Computed values

Q: What does DFT-PBEsol give for cubic lead titanate (Pm-3m starting model)?
A: The ρ is 8.354 g/cm³, the mean nearest-neighbour distance is 2.122 Å, the lattice parameter along the a axis is 3.920 Å and the shortest interatomic distance involving Pb is 2.772 Å.
Experiment gives it a = 3.97 Å (cubic). Experiment gives PbTiO3 (P4mm) a density of 7.9 g/cm³ (single crystal).

Q: What does DFT-PBEsol give for SiGa (space group I-4m2)?
A: The ρ is 4.913 g/cm³, the mean nearest-neighbour distance is 2.577 Å, the lattice parameter along the a axis is 4.978 Å, the c lattice constant is 2.668 Å and the average nearest-neighbor distance at the 6-coordinate Ga site is 2.607 Å.

Q: What does DFT-PBE give for AuBiSn2O6 (space group Pmm2)?
A: The ρ is 8.490 g/cm³ and the mean nearest-neighbour distance is 2.098 Å.

Task: estimate the DFT-PBE result for Fe7Pd (space group Cmmm).
Answer: ρ 8.489 g/cm³, mean nearest-neighbour distance 2.450 Å, lattice parameter along the a axis 2.900 Å, unit cell dimension b 4.149 Å, c lattice constant 16.17 Å and average nearest-neighbor distance at the 8-coordinate Pd site 2.582 Å

Q: What does DFT-PBE give for ordered HgS0.5Se0.25Te0.25 (space group P3m1) (P3m1 site ordering, fraction of unlike pairs = 30%)?
A: The ρ is 7.339 g/cm³, the mean nearest-neighbour distance is 2.653 Å, the lattice parameter along the a axis is 4.401 Å and the c lattice constant is 28.95 Å.

Q: What does DFT-PBE give for CdCrO2 (space group Cmmm)?
A: The ρ is 6.364 g/cm³, the mean nearest-neighbour distance is 2.087 Å, the lattice parameter along the a axis is 5.754 Å, the unit cell dimension b is 11.85 Å, the c lattice constant is 3.007 Å and the average nearest-neighbor distance at the 6-coordinate Cr site is 2.195 Å.

Task: estimate the r2SCAN+rVV10 result for NbWSSe3 (space group P3m1).
Answer: ρ 7.264 g/cm³, mean nearest-neighbour distance 2.525 Å, lattice parameter along the a axis 3.349 Å, c lattice constant 25.68 Å and average nearest-neighbor distance at the 6-coordinate W site 2.519 Å

Q: What does DFT-PBEsol give for ordered W0.5Mo0.5SiC2 (space group P3m1) (P3m1 site ordering, fraction of unlike pairs = 30%)?
A: The ρ is 6.936 g/cm³, the mean nearest-neighbour distance is 1.929 Å, the lattice parameter along the a axis is 3.094 Å and the c lattice constant is 22.18 Å.